- CaTaIr2Al (space group I-4m2): r2SCAN EFG Vzz (Ir) -24.1 ×10²¹ V/m², asymmetry parameter η of the Ir EFG tensor 0.51, absolute value of eQV_zz/h at the iridium nucleus 476 MHz, highest ν_NQR(Ir) 248 MHz
- ZnSrOSe (space group P6_3mc), hole-type charge carriers: HSE06+SOC Seebeck coefficient α for a doping density of 1e+18/cm³ at 600 K 568 μV/K, Seebeck coefficient α for a doping density of 1e+19/cm³ at 600 K 372 μV/K, Seebeck coefficient α for a doping density of 1e+20/cm³ at 600 K 197 μV/K, Seebeck coefficient α for a doping density of 1e+21/cm³ at 600 K 86 μV/K
- Al3Ir2NiZrHf2 (space group Amm2): r2SCAN EFG Vzz (Hf) 17.1 ×10²¹ V/m², absolute value of eQV_zz/h at the hafnium nucleus 1395 MHz, highest ν_NQR(Hf) 299 MHz
- RuMnYC2 (space group I-4m2): r2SCAN+SOC m_orb(Mn) for M ∥ c 0.028 μB, local orbital moment on Y for spin quantisation along the a axis -0.005 μB, local orbital moment on Mn for spin quantisation along the a axis 0.029 μB
- Yb/F-terminated diamond(001): r2SCAN specific interfacial energy -3.57 J/m2
- brownmillerite GaFeCa2O5: r2SCAN+SOC magnetic anisotropy energy density 0.090 MJ/m³, MCA energy 0.063 meV per magnetic atom
- LiNbO3-type ZnSnO3 (space group R3c), interstitial Sn, in the growth that favours it most: r2SCAN with HSE06 band edges (remark: further charges may be stable) ΔHf (EF = E_VBM + Eg/2) -1.96 eV
- HgBa2O2At2 (space group C2/m): r2SCAN+rVV10 absolute value of eQV_zz/h at the mercury nucleus 602 MHz, highest ν_NQR(Hg) 302 MHz